Calculated properties

amorphous SiO2 with 4.1 OH per nm², carrying the product of O-H* + Mo(PhEt)2 → O-Mo(PhEt)(PhEt·H)*, H2 adsorbed, supercell area of 1.45 nm²
functional: transition-state theory on ωB97M-V//r2SCAN+rVV10
remark: not checked against measurements; one patch of a glass that a learned potential made; the precursor's own reaction is doubtful; the slab has a lower form
base-10 logarithm of the rate constant for desorption of the intact molecule in s⁻¹ at 150 °C: 12.8
base-10 logarithm of the rate constant for desorption of the intact molecule in s⁻¹ at 250 °C: 12.8
base-10 logarithm of the rate constant for desorption of the intact molecule in s⁻¹ at 350 °C: 12.8
base-10 logarithm of the rate constant for desorption of the intact molecule in s⁻¹ at 450 °C: 12.8

Si(100)-(2×1), with one OH and one H on each dimer, and every OH on the same side of the row, Mo(CO)6 adsorbed, 1.18 nm² cell
functional: transition-state theory on ωB97M-V//r2SCAN+rVV10
remark: not checked against measurements
base-10 logarithm of the rate constant for desorption of the intact molecule in s⁻¹ at 150 °C: 11.3
base-10 logarithm of the rate constant for desorption of the intact molecule in s⁻¹ at 250 °C: 12.4

a-HfO₂ (6.7 OH/nm²), tetrakis(ethylmethylamido)hafnium adsorbed on a full inhibitor layer of acetic acid (bound by AcOH + OH* → C2H3O2* + H2O; 6.7 per nm²), less one molecule per cell,, supercell area of 1.19 nm²
functional: transition-state theory on ωB97M-V//r2SCAN+rVV10
remark: not checked against measurements; crowded by its periodic images; one patch of a glass that a learned potential made; with estimated vibrations
base-10 logarithm of the rate constant for desorption of the intact molecule in s⁻¹ at 150 °C: 10.9

bare Ru(0001), (cyclopentadienyl)tris(dimethylamido)hafnium adsorbed on a full inhibitor layer of butanal (bound by butanal → C4H7O* + ½ H2; 3.8 per nm²), less one molecule per cell,, 1.57 nm² cell
functional: transition-state theory on rev-vdW-DF2//r2SCAN+rVV10
remark: not checked against measurements; the inhibitors move aside, over an unknown barrier; with estimated vibrations
base-10 logarithm of the rate constant for desorption of the intact molecule in s⁻¹ at 150 °C: 11.6

clean TiN(100) surface, HfCl4 adsorbed on a full inhibitor layer of 3-hexyne (bound by hexyne → C6H9* + ½ H2; 2.8 per nm²), supercell area of 1.78 nm²
functional: transition-state theory on r2SCAN+rVV10
remark: not checked against measurements; its electronic state is in doubt; with estimated vibrations
base-10 logarithm of the rate constant for desorption of the intact molecule in s⁻¹ at 150 °C: 12.5

O-bound bis(tert-butylimido)(dimethylamido)molybdenum fragment from the reaction of Mo(NtBu)2(NMe2)2 with surface O-H (byproduct HNMe2) on amorphous Al₂O₃ having 7.2 OH per nm², H2 adsorbed, supercell area of 2.22 nm²
functional: transition-state theory on ωB97M-V//r2SCAN+rVV10
remark: not checked against measurements; one patch of a glass that a learned potential made; the precursor's own reaction is doubtful; the slab has a lower form
base-10 logarithm of the rate constant for desorption of the intact molecule in s⁻¹ at 250 °C: 13.0
base-10 logarithm of the rate constant for desorption of the intact molecule in s⁻¹ at 350 °C: 13.0
base-10 logarithm of the rate constant for desorption of the intact molecule in s⁻¹ at 450 °C: 13.0

bare Cu(111), (cyclopentadienyl)tris(dimethylamido)hafnium adsorbed on a full inhibitor layer of butylphosphonic acid (bound by BuPO3H2 → PC4H10O3* + ½ H2; 5.4 per nm²), 1.48 nm² cell
functional: transition-state theory on optB88-vdW//r2SCAN+rVV10
remark: not checked against measurements; with estimated vibrations
base-10 logarithm of the rate constant for desorption of the intact molecule in s⁻¹ at 150 °C: 11.2
base-10 logarithm of the rate constant for desorption of the intact molecule in s⁻¹ at 250 °C: 12.7